First-principles data

We ran PBEsol on HSE06 geometries on a Cr_Mg center in cubic magnesium oxide (Fm-3m, #225) (charge +2, spin 1, about C2h symmetry, nucleus: Cr with 6 O at 1.92 to 1.99 Å, part of the defect and with the most spin) (remark: transition-metal guests' couplings missed their lab check; the orbital term is left out, and may be large) and found that its ⁵³Cr isotropic hyperfine parameter a is 27.7 MHz and its anisotropic hyperfine constant b of ⁵³Cr (A∥ = a + 2b) is -12.4 MHz.